Task: estimate the r²SCAN+rVV10 result for Li6OF4 in R-3m.
Answer: calculated Eg 5.41 eV

Task: estimate the r2SCAN meta-GGA result for orthorhombic LiLaSn2 in Cmcm.
Answer: calculated Eg 0.00 eV

Task: estimate the r²SCAN+rVV10 result for trigonal Co3O5Cl in P31m.
Answer: average volume per atom 11.4 Å3/atom

Q: What does r2SCAN meta-GGA give for monoclinic La2Ni2I in C2/m (treated as non-magnetic)?
A: The formation energy is -0.74 eV per atom.

Task: estimate the r2SCAN meta-GGA result for orthorhombic ScB2C in Pbam.
Answer: formation energy -0.66 eV per atom

Task: estimate the r²SCAN linear response result for tetragonal Ba2FeP2F in P-4m2.
Answer: Weiss temperature from linear-response exchange parameters -1225 K

Task: estimate the PBE0 result for BiSbF6 in Cm.
Answer: formation energy -2.39 eV per atom

Task: estimate the r²SCAN+rVV10 result for monoclinic CsCu2IBr2 in Pm.
Answer: formation energy -0.88 eV per atom

Q: What does r²SCAN+D4 give for (C3N3Cl3)(CCl4)3 in R3m?
A: The average volume per atom is 25.9 Å3/atom.

Q: What does DFT (PBE) give for tetragonal Fe2BeB2 in P4/mbm?
A: The largest atomic magnetic moment is 1.01 μB, the μ0M is 0.60 T, the absolute value of the spin polarization at EF is 91 % and the energetic preference for ferromagnetism over the lowest-lying alternative ordering is 32 meV per magnetic atom.

Task: estimate the HSEsol result for orthorhombic CsInSnCl6 in Pna2_1.
Answer: average volume per atom 34.7 Å3/atom

Q: What does r²SCAN+rVV10 give for CuGaP2S6 in P-31c?
A: The formation energy is -0.39 eV per atom.